First-principles data

D019 Mg0.75Cd0.25 by PW91 → density of states N(E) averaged over approximately EF ± 0.2 eV 0.317 states/eV per atom
orthorhombic SnCuInAg (100) (Pmn2_1), 4.1 Å thick film by PBEsol (remark: doubtful) → density of states N(E) averaged over approximately EF ± 0.2 eV 0.450 states/eV per atom
WMoSi4 (C2/m), (100) surface, 11.7 Å film by PBEsol → density of states N(E) averaged over approximately EF ± 0.2 eV 0.390 states/eV per atom
hexagonal RuZrP by r2SCAN → density of states N(E) averaged over approximately EF ± 0.2 eV 0.581 states/eV per atom
rhombohedral ZnAgLi6 (10-10) (R-3m), 6.5 Å thick film by PBEsol → density of states N(E) averaged over approximately EF ± 0.2 eV 0.414 states/eV per atom
TiZrNTe2 (R3m), sheet, 3 layers by LDA → density of states N(E) averaged over approximately EF ± 0.2 eV 0.386 states/eV per atom
tetragonal NiZr2 (101) (I4/mcm), 6.0 Å thick film by PBE → density of states N(E) averaged over approximately EF ± 0.2 eV 1.174 states/eV per atom
cubic TiTa (Pm-3m) by PBE → density of states N(E) averaged over approximately EF ± 0.2 eV 2.070 states/eV per atom, mean magnitude of the group velocity on the Fermi surface 3.596 10⁵ m/s